DFT results

| Compound | System | Functional | Remark | Log10 of the net rate per site in s⁻¹, ignoring competing reactions (150 °C) | Log10 of the net rate per site in s⁻¹, ignoring competing reactions (250 °C) | Log10 of the net rate per site in s⁻¹, ignoring competing reactions (350 °C) | Log10 of the net rate per site in s⁻¹, ignoring competing reactions (450 °C) |
|---|---|---|---|---|---|---|---|
| a-HfO₂ (6.7 OH/nm²) | reaction OH* + OctPO3H2 → C8H18O3P* + H2O (with further changes of bonds; OctPO3H2 = octylphosphonic acid), 10 Pa gas pressure, 2.39 nm² cell | transition-state theory on optB88-vdW//r²SCAN+rVV10 | r2SCAN+rVV10 missed its lab check on sticking probabilities; a lower path may exist; no saddle was found; one patch of a glass that a learned potential made; other bonds change too; with estimated vibrations | 4.3 | 4.2 | 4.2 | 4.1 |